DFT results

## reaction Ru(acac)2(CO)2* → Ru(acac)2(CO)* + CO* on Ru(0001) precovered with 1.3 acac per nm², 1.59 nm² cell, acac: acetylacetonate
optB88-vdW//rev-vdW-DF2 results
remark: the same calculation in rev-vdW-DF2 missed its lab check on clean surfaces' barriers; any barrier to entering the layer is left out
transition-state level on the energy profile, with the gas-phase reactant as zero: -2.55 eV

## α-quartz SiO2 [P3221], As on O's site, net spin 1 μB at charge +2 and 0 μB at charge +1, in a metastable form at charge +1
HSE06 results
remark: it has rearranged away from the named sites; a lower state was found; such values missed their lab check
emission FWHM at 0 K for electron capture in charge state +2: 0.60 eV
emission linewidth at 0 K for hole capture by the +1 charge state: 0.59 eV

## otherwise H-covered Si(001)-2×1, strained by −3.0% in its plane, reaction Cl* + H* → HCl(g) (recombinative desorption) with one atom from each of two neighbouring top atoms that aren't dimerised (SiH-Cl and SiH-H), 2.22 nm² cell
ωB97M-V//r2SCAN+rVV10 results
remark: r2SCAN+rVV10 missed its lab check on barriers; a lower path may exist
reaction barrier: 2.28 eV
reverse reaction barrier relative to the adsorbed product state: 1.50 eV

## amorphous 2:1:1 indium-gallium-zinc oxide, O atom (bonded to 3 In; to 4 In without the defect; 2.53 Å from the defect) at interstitial H (charge -1; as a hydroxyl; nearest metals Ga at 2.5 Å, Ga at 2.6 Å, In at 2.7 Å, In at 2.7 Å and In at 2.8 Å)
r²SCAN results
remark: not checked against measurements; a learned potential made the glass; metals trap two of the electrons, and in HSE06 such forms are almost never as stable as charge +1; includes a lasting rearrangement of the glass; without the cell's charged background, about 0.2 eV higher per unit of positive charge; with the core hole its sign may differ
initial-state O 1s core-level binding energy shift relative to the O average in the defect-free film: -0.32 eV
initial-state O 1s core-level shift (CLS) from the same atom's binding energy in the pristine structure: -0.08 eV

## a-Si₃N₄ with 4.3 NH₂/nm² and 4.3 NH/nm², F atom (bonded to Si of the surface; the higher in binding energy of 2 such) of reacted F2 (split into 2 × F (on Si)), adsorption density 0.86 nm⁻²
r2SCAN ΔSCF on r2SCAN+rVV10 geometries results
remark: not checked against measurements; one small patch, and a learned potential made the glass; the surface is metastable, as it has a lower form; other products may be lower
F 1s binding energy minus that of F bonded to F in gaseous F₂: -6.71 eV
initial-state contribution to the F 1s core-level shift relative to F bonded to F in gas-phase F₂: -4.41 eV
final-state relaxation contribution to the F 1s chemical shift referenced to F bonded to F in the free F₂ molecule: -2.30 eV

## the gas-phase ion-pair formation e⁻ + TiCl3(OSiMe3) → TiCl2(OSiMe3)⁺ (rearranged) + Cl⁻ + e⁻
PBE0-D3(BJ)//ωB97X-D3(BJ) results
remark: not checked against measurements
E_th (thermochemical, 0 K): 7.94 eV

## InGaZnO₄ [P2/m, No. 10], Hᵢ–Oᵢ, Ga and Zn ordered in rows, charge 0, spin 1/2, about C1 symmetry, nucleus: O with 1 H at 0.97 Å, 1 Ga at 1.86 Å and 2 Zn at 1.97 to 2.20 Å, part of the defect, 2.23 Å from the atom with the most spin
DD-PBE0 on HSE06 geometries results
remark: this charge is never the stable one
isotropic ¹⁷O hyperfine constant A_iso: -39.4 MHz
anisotropic ¹⁷O hyperfine coupling constant b (A∥ = a + 2b): -23.5 MHz
quadrupolar coupling constant χ of oxygen-17: -5.26 MHz
Voronoi spin population of the atom: 0.121 electrons

## fragmentation of an isolated Ir(O₂CH)₃ molecule into Ir(O₂CH)₂⁻ and O₂CH upon electron attachment
ωB97M-V//ωB97X-D3(BJ) results
remark: not checked against measurements; a ground state's spin is unsure
E_th (thermochemical, 0 K): 1.96 eV

## free-standing rutile (P42/mnm) TiO₂(110) slab with 4 cation layers, 2×1 supercell, 1 H₂O adsorbed on each surface per 38 Å² cell
r2SCAN+rVV10 results
remark: not checked against measurements
avg. cation Bader charge, cation layer no. 1 from surface, avg. of both faces: 2.32 e
avg. cation Bader charge, cation layer no. 2 from surface, avg. of both faces: 2.35 e

## amorphous HfO2 with 6.7 OH per nm², inhibitor layer of hexamethyldisilazane (bound by SiMe3(NHSiMe3) + H* → SiC3H9* + SiC3H11N), 1.19 nm² cell
HSE06-D3(BJ)//r2SCAN+rVV10 results
remark: r2SCAN+rVV10 missed its lab check on layers' densities and losses; one patch of a glass that a learned potential made; this layer may not form
ΔE_rxn per added molecule, 0 → 0.8 nm⁻²: -0.87 eV
ΔE_rxn per added molecule, 0.8 → 1.7 nm⁻²: -1.00 eV
ΔE_rxn per added molecule, 1.7 → 2.5 nm⁻²: -0.66 eV
ΔE_rxn per added molecule, 2.5 → 3.3 nm⁻²: -0.37 eV

## the gas-phase reaction Te(OtBu)2 + NH3 → Te(NH2)(OtBu) + tBuOH
transition-state theory on CCSD(T)//PBE0-D3(BJ) results
remark: not checked against measurements; the barrier from the reactants' complex may be much higher
common logarithm of the pseudo-unimolecular rate constant in s⁻¹ at 200 °C with the co-reactant at 100 Pa: -8.1
common logarithm of the pseudo-unimolecular rate constant in s⁻¹ at 300 °C with the co-reactant at 100 Pa: -6.3
common logarithm of the pseudo-unimolecular rate constant in s⁻¹ at 400 °C with the co-reactant at 100 Pa: -5.0

## single N-for-O substitution in amorphous-phase Ga₂O₃, O site, pre-defect bonds to Ga of 1.81/1.89/1.90 Å, E_F = E_C, vs. ½N₂ and ½O₂
r²SCAN results
remark: a learned potential made the glass; not checked against measurements, and a related check on crystals missed; a single hole may be bound too weakly; one site in one model
E^f (q = 0): 4.64 eV